First-principles data

crystal & symmetry & system & theory & remark & result \\
\hline
Co5InAl4 & P4/mmm & - & SevenNet-0 (machine-learned potential) & - & volume per atom 12.3 Å³/atom \\
(100) MgZr3 surface & Pmmn & d_slab = 10.3 Å & DFT (LDA) & - & E_surf 1.60 J/m² \\
PtPdNi2 & - & (11-20) film, about 8 Å thick, with Fe for the outermost Pd & DFT-HSE06 & - & DOS within ~0.2 eV of E_F 0.284 states/eV per atom; spin polarization around the Fermi energy -36.39 %; maximum local spin moment 3.415 Bohr magnetons \\
LaZnAl & C2/m & (110) surface, 11.8 Å film & DFT-HSE06 & - & DOS within ~0.2 eV of E_F 0.464 states/eV per atom \\
Sr5Pt2Sn & I4/mcm & - & r2SCAN+SOC & doubtful: it includes the strain energy of another functional's geometry & formation energy per atom -0.76 eV atom⁻¹ \\
Ir2CuAl4 & R-3m & - & HSE12 & - & DOS within ~0.4 eV of E_F 0.188 states/eV per atom \\
(110) zircon-type holmium vanadate surface & - & d_slab = 5.0 Å & DFT-r2SCAN & - & ionization energy 7.48 eV \\
Na2ThAg2Se4 & C2/m & - & DFT-PBEsol & - & volume per atom 24.2 Å³/atom \\
MgRh2In & P4/mmm & neutral In-on-Mg antisite, 32-atom cell & DFT-r2SCAN & - & average outward breathing displacement of the defect's nearest neighbours 0.001 Å; largest atomic shift in the host crystal 0.039 Å \\
Pb2SeTe & P4/nmm & - & vdW-DF-cx & - & volume per atom 31.2 Å³/atom \\
TaMoS2Te2 & Pm & sheet, 1 layer & rVV10 & doubtful & WF 4.92 eV \\
(10-10) Fe2Co surface & P-3m1 & d_slab = 10.3 Å & DFT-HSE06 & - & net magnetization 2.59 μB/atom \\
Zr3FeCu & C2/m & (100) surface, 15.7 Å film & DFT-PBEsol & - & theoretical bandgap 0.00 eV \\
Zr2V3Ir & P63/mmc & - & DFT-PBEsol & - & DOS within ~0.4 eV of E_F 1.057 states/eV per atom; G_H 61.29 GPa; aggregate Young's modulus Y (VRH) 165.9 GPa; elastic constant C11 262.9 GPa; elastic constant C12 127.8 GPa; elastic constant C13 163.4 GPa \\
RhNi & I4_1/amd & neutral Rh-site vacancy, 36-atom supercell, Rh-rich conditions & BEEF-vdW & doubtful: it includes the strain energy of another functional's geometry & formation energy 1.38 eV \\
MnSn2 (manganese distannide) & I4/mcm & Be atom occupying a Sn lattice site, 1 out of 16 & r2SCAN+rVV10 & doubtful & ΔE_sub 1.08 eV \\
AgZnGaSe3 & Cm & (010) surface, 10.0 Å film & DFT-r2SCAN & - & ionization energy 5.78 eV \\
Ga3Al2As2Sb3 & I-4m2 & (100) surface, 4.2 Å film & DFT-HSE06 & doubtful: the cells may differ in a second way, such as a distortion that only some of them made, so their differences needn't come from the stated change & ionization energy 5.32 eV \\
LaRh6Ge3As & P-6m2 & Al atom occupying a Ge lattice site, 1 out of 9 & DFT-HSE06 & - & DOS within ~0.4 eV of E_F 0.264 states/eV per atom \\
MnIr3 & I4/mmm & neutral Ir-site vacancy (site 1 of 2), 32 atoms/cell & DFT-PBEsol & - & DOS within ~0.4 eV of E_F 0.944 states/eV per atom; spin polarization around the Fermi energy -2.97 %; net spin magnetization integrated over the cell 1.689 Bohr magnetons; maximum local spin moment 2.701 Bohr magnetons \\
(101) TaCu5 surface & P4/mmm & d_slab = 7.8 Å & DFT-r2SCAN & - & WF 4.51 eV \\
TiV2Ir & F-43m & Hf substituting for V (next to 4 Ti and 4 V), 1 in 16 & SevenNet-l3i5 (machine-learned potential) & - & ΔE_sub 0.09 eV \\
Ni4AuGa3 & P4/mmm & neutral Ga-site vacancy (site 3 of 3), 32 atoms/cell & DFT-r2SCAN & - & average outward breathing displacement of the defect's nearest neighbours -0.011 Å; largest atomic shift in the host crystal 0.079 Å \\
Ba2Zn & I4/mmm & (110) surface, 5.7 Å film & r2SCAN+SOC & - & DOS within ~0.2 eV of E_F 1.179 states/eV per atom \\
MgCoZn12 & C2/m & - & SevenNet-l3i5 (machine-learned potential) & - & G_H 18.24 GPa; aggregate Young's modulus Y (VRH) 50.24 GPa; Poisson's ratio ν_H in the Hill approximation 0.377; aggregate compressional wave velocity V_P 3.690 km s⁻¹; shear sound speed (polycrystalline) 1.638 km s⁻¹; θ_D from the mean sound velocity 222.4 K \\
CrTi2MoN4 & P3m1 & - & mBEEF & - & DOS within ~0.4 eV of E_F 0.587 states/eV per atom \\
WMoSSe3 & P2/m & two-dimensional crystal, 2-layer & optB86b-vdW & - & theoretical bandgap 1.33 eV \\
Hf4ZrS4Se6 & Cm & sheet, 2 layers & r2SCAN+D3(BJ) & - & mean nearest-neighbour (NN) spacing 2.590 Å; z_max − z_min of the atomic positions 9.340 Å; average spacing between neighboring layers 6.122 Å \\
(110) Mg2NiAg surface & Fm-3m & d_slab = 6.7 Å & DFT-r2SCAN & - & E_surf 1.10 J/m² \\
(11-20) SnGe4S2Se3 surface & R3m & d_slab = 5.9 Å & MACE-MPA-0 (machine-learned potential) & - & E_surf 0.26 J/m² \\
(11-20) CsFeGaF6 surface & P312 & d_slab = 8.1 Å & DFT-PBEsol & - & E_vac − E_CBM 3.89 eV \\
HfZrS2Se2 & - & sheet & DFT-HSE06 & doubtful & ionization energy 6.40 eV \\